Task: estimate the r2SCAN result for F$_{O}$ (next to 1 Pd) in Sr$_{2}$PdO$_{3}$ (space group Immm) (1 in 15).
Answer: lattice constant a 3.527 Å, lattice constant b 4.040 Å, lattice constant c 12.88 Å, mean distance from the doped site to its nearest neighbour 2.254 Å and change in volume per atom 0.930 %

Q: What does r2SCAN+D3(BJ) give for Sb$_{S}$ in HfSSe (space group P$\bar{3}$m1) (1 in 8)?
A: The lattice constant a is 3.685 Å, the lattice constant c is 12.31 Å, the mean distance from the doped site to its 3 nearest neighbours is 2.891 Å and the change in volume per atom is 2.037 %.

Task: estimate the PBE result for LiCu$_{3}$In$_{2}$ (space group P$\bar{3}$m1).
Answer: lattice constant a 4.247 Å and lattice constant c 14.47 Å

Q: What does PBE+D3(BJ) give for Zn$_{Ga}$ (next to 1 In and 3 Se) in InGa$_{3}$Se$_{3}$S (space group P3m1) (1 in 12)?
A: The lattice constant a is 3.813 Å, the lattice constant c is 15.59 Å, the mean distance from the doped site to its 4 nearest neighbours is 2.483 Å and the change in volume per atom is -1.395 %.

Task: estimate the r2SCAN result for Ga$_{Zn}$ in Hg$_{3}$Zn$_{3}$Se$_{3}$Te$_{2}$S (space group P31m) (1 in 9).
Answer: lattice constant a 7.383 Å, lattice constant c 7.007 Å, mean distance from the doped site to its 4 nearest neighbours 2.598 Å and change in volume per atom 1.156 %

Q: What does PBEsol give for zinc-blende CdSe (space group F-43m)?
A: The lattice constant a is 6.090 Å, the density is 5.628 g/cm³, the mean distance to the nearest neighbour is 2.637 Å and the shortest distance between two atoms is 2.637 Å.
In experiments on it, a = 6.05 Å (sphalerite, 298 K) and the density is 5.674 g/cm³ (sphalerite).

Task: estimate the PBE result for As$_{C}$ in a sheet of C (carbon) (1 in 32).
Answer: lattice constant a 2.478 Å, height between the outermost atoms 1.645 Å, mean distance from the doped site to its 3 nearest neighbours 1.907 Å and change in area per atom 0.988 %

Task: estimate the PBEsol result for Li$_{Mg}$ (site 2 of 2) in Mg$_{4}$ZnO$_{5}$ (space group R$\bar{3}$m) (1 in 16).
Answer: lattice constant a 2.981 Å, lattice constant c 36.58 Å, mean distance from the doped site to its 6 nearest neighbours 2.153 Å and change in volume per atom -0.297 %

Task: estimate the r2SCAN result for Hf$_{Sc}$ (site 3 of 3) in Sc$_{5}$GaN$_{6}$ (space group P$\bar{3}$m1) (1 in 20).
Answer: lattice constant a 3.158 Å, lattice constant c 15.34 Å, mean distance from the doped site to its 6 nearest neighbours 2.213 Å and change in volume per atom -0.003 %

Task: estimate the PBE+D3(BJ) result for Cl substituting for Se (site 2 of 2) in BiSb3Se2Te4 (space group P1) (1 in 6).
Answer: lattice constant a 4.217 Å, lattice constant b 7.436 Å, lattice constant c 10.06 Å, mean distance from the doped site to its 3 nearest neighbours 2.970 Å and change in volume per atom 0.777 %

Q: What does PBEsol give for a lead-for-aluminum substitution (PbAl) (site 2 of 2) in InGaAl2O6 (space group R3) (1 of 8 replaced)?
A: The lattice constant a is 5.113 Å, the lattice constant c is 13.46 Å, the mean distance from the doped site to its 6 nearest neighbours is 2.272 Å and the change in volume per atom is 3.353 %.

Task: estimate the PBE result for Nb6AlSiC4 (space group P-6m2).
Answer: lattice constant a 3.134 Å and lattice constant c 18.75 Å